DFT results

MACE-MPA-0 (machine-learned potential) gives a (10-10) slab of Co3AuSn2 in #164 (3.7 Å slab) a surface energy of 0.9 J m⁻².

LDA predicts that Sr2HfIrO6 in C2/m has a DOS near E_F (about ±0.4 eV) of 0.441 states/eV per atom and a max. atomic spin moment m_s of 0.002 Bohr magnetons.

PBEsol predicts that a Ge_B center in SrGa2B2O7 in #155 (1 out of 8) has an energy of substitution of 3.7 eV.

HSE06 gives a (10-11) slab of PtPd2Te6 in #148 (11.3 Å slab) a DOS near E_F (about ±0.2 eV) of 0.299 states/eV per atom.